| compound | space group | case | theory | remark | result | measured |
|---|---|---|---|---|---|---|
| Pb₆SnSSe₆ | R3m | - | DFT-LDA | doubtful: it includes the strain energy of another functional's geometry | E_f -0.50 eV atom⁻¹ | - |
| BaCuCrF₆ | C2 | - | LDA+U | - | maximum local spin moment 2.948 μB | - |
| Li₂CdGeSe₂Te₂ | Aem2 | - | r²SCAN | - | E_f -0.64 eV atom⁻¹ | - |
| MgNi2Te3 | P6322 | +1.6% biaxial strain in the (0001) plane, other dimensions held | HISS | - | calculated VBM–CBM gap 0.00 eV | - |
| YC | F-43m | - | HISS+SOC | - | average volume per atom 20.1 A^3/atom | - |
| NbCo₂Ag | Pm3̄m | - | PET-OMat-S (machine-learned potential) | - | G_H 49.68 GPa; Young's modulus E in the Hill approximation 134.6 GPa; frequency of the highest optical mode at Γ in the computed cell 278.2 cm⁻¹; energy relative to the ordered Fm3̄m structure -26.53 meV/atom; Poisson's ratio from the Hill-averaged bulk and shear moduli 0.354; speed of sound (longitudinal, polycrystalline) 4.868 km/s | - |
| PdPtNiSi₃ | Pmm2 | - | mBEEF | - | E_f -0.31 eV atom⁻¹ | - |
| PdAu₅Ni₄ | Cmmm | - | r²SCAN | - | bulk modulus 169 GPa | - |
| MgB₂GeO₆ | R3̄ | - | DD-RSH-CAM | - | calculated direct band gap 8.964 eV; median of the energy distribution of optical transitions 16.68 eV | - |
| InSH | P6̄m2 | same cell size and shape as ScSH | WC | - | near-Fermi-level density of states (DOS, window half-width ≈ 0.2 eV) 0.295 states/eV per atom; average Fermi velocity 5.508 10⁵ m/s | - |
| Cu₂CdSiS₄ | I4̄2m | - | DD-r²SCANH | - | calculated direct band gap 2.341 eV; median of the energy distribution of optical transitions 6.888 eV | Cu2CdSiS4 (orthorhombic, Pmn21): band gap = 2.45 eV |
| HgCoS₂ | R3̄m | - | r²SCAN | - | average volume per atom 18.4 A^3/atom | - |